DFT results

Ba2MgPd4Ga3 [P-4m2]
functional: r2SCAN
formation energy: -0.68 eV per atom

Cu11Ga9 [C2/m]
functional: r2SCAN
formation energy: -0.11 eV per atom

WFe6Al5 [Cmmm]
functional: r2SCAN
formation energy: -0.14 eV per atom

Y4MgPt [F-43m]
functional: r2SCAN
formation energy: -0.55 eV per atom

Sc5MgIn2 [Amm2]
functional: r2SCAN
formation energy: -0.34 eV per atom

RaZnAm2S5 [I4/mcm]
functional: r2SCAN
formation energy: -1.82 eV per atom

NaBiCd2Cl8 [P2/m]
functional: r2SCAN+rVV10
formation energy: -1.46 eV per atom

RbBeBr3 [C2/m]
functional: r2SCAN+rVV10
formation energy: -1.54 eV per atom